Simulation summary

compound & system & method & remark & result \\
\hline
amorphous InGaZnO4 & Zn atom (bonded to 4 O; to 5 O without the defect; 2.54 Å from the defect) at an O vacancy (charge 0; the missing O was bonded to 1 In and 3 Zn; nearest metals Zn at 1.6 Å, Zn at 1.8 Å, In at 1.9 Å, Zn at 2.5 Å and Ga at 3.3 Å) & HSE06 on r²SCAN geometries & such values missed their lab check; a learned potential made the glass & QCC C_Q for Zn-67 -25.4 MHz \\
amorphous In-Ga-Zn oxide (In:Ga:Zn = 1:3:6) & Zn atom (bonded to 4 O; to 5 O without the defect; 1.87 Å from the defect) at an O vacancy (charge 0; the missing O was bonded to 4 Zn; nearest metals Zn at 1.6 Å, Zn at 1.7 Å, Zn at 1.8 Å, Zn at 1.9 Å and Zn at 2.7 Å) & r2SCAN & such values missed their lab check; a learned potential made the glass & QCC C_Q for Zn-67 -14.6 MHz; asymmetry parameter of the nuclear quadrupole interaction 0.16 \\
a-InGaZnO (In:Ga:Zn = 5:1:6) & Zn atom (bonded to 4 O; 2.80 Å from the defect) at an O vacancy (charge +2; the missing O was bonded to 1 In, 1 Ga and 2 Zn; nearest metals In at 2.2 Å, Zn at 2.6 Å, Zn at 2.8 Å, Ga at 2.9 Å and Zn at 3.0 Å) & LAK on r²SCAN geometries & such values missed their lab check; a learned potential made the glass; the structure isn't a minimum in HSE06 & QCC C_Q for Zn-67 30.4 MHz \\
amorphous In-Zn oxide (In:Zn = 1:3) & Zn atom (bonded to 5 O; 3.73 Å from the defect) at interstitial H (charge -1; as H on metal; nearest metals Zn at 1.7 Å, Zn at 1.7 Å, Zn at 2.6 Å, Zn at 2.6 Å and Zn at 2.7 Å) & LAK on r²SCAN geometries & such values missed their lab check; a learned potential made the glass; usually not the lowest form at this charge & QCC C_Q for Zn-67 9.1 MHz \\